Calculated properties

- trigonal BiCu4Au5 (P3m1, No. 156): HSE06 formation energy from the elements 0.0 eV atom⁻¹
- Sc4ZrS (C2/c): r2SCAN formation energy from the elements -0.6 eV atom⁻¹
- Mn2FeAl5 (Amm2): HSE06 (remark: doubtful: it includes the strain energy of another functional's geometry) formation energy from the elements 0.0 eV atom⁻¹
- trigonal Bi2CdO6 (P-31m, No. 162): PBEsol formation energy from the elements -0.8 eV atom⁻¹
- TiSe2 (R-3m): LDA formation energy from the elements -1.1 eV atom⁻¹
- trigonal SiGe2C (P3m1, No. 156): HSE06 (remark: doubtful: it includes the strain energy of another functional's geometry) formation energy from the elements 1.1 eV atom⁻¹
- C12H24As2Te2 (P-1): rVV10 formation energy from the elements 0.0 eV atom⁻¹
- hexagonal Zn2Mo2C (P6_3/mmc, No. 194): PET-OMAD-S (machine-learned potential) formation energy from the elements 0.0 eV atom⁻¹
- tetragonal MgGeTe2 (P4/mmm, No. 123): WC (remark: doubtful: it includes the strain energy of another functional's geometry) formation energy from the elements -0.5 eV atom⁻¹
- rhombohedral CuAg3Se2 (R32, No. 155): r2SCAN formation energy from the elements -0.1 eV atom⁻¹
- cabriite (SnCuPd2): TPSS (remark: doubtful: it includes the strain energy of another functional's geometry) formation energy from the elements -0.4 eV atom⁻¹
- tetragonal CuMgRbTe2 (I-4m2, No. 119): r2SCAN formation energy from the elements -0.9 eV atom⁻¹
- monoclinic MgCa3Si6 (Pm, No. 6): optB88-vdW (remark: doubtful: it includes the strain energy of another functional's geometry) formation energy from the elements -0.1 eV atom⁻¹
- tetragonal V2BiRbO6 (I-42m, No. 121): r2SCAN formation energy from the elements -2.1 eV atom⁻¹
- trigonal Au3PdKC6N6 (P312, No. 149): vdW-DF2 (remark: doubtful: it includes the strain energy of another functional's geometry) formation energy from the elements 0.1 eV atom⁻¹
- monoclinic V2TaZrGeSi (Pm, No. 6): PET-OMat-S (machine-learned potential) formation energy from the elements -0.6 eV atom⁻¹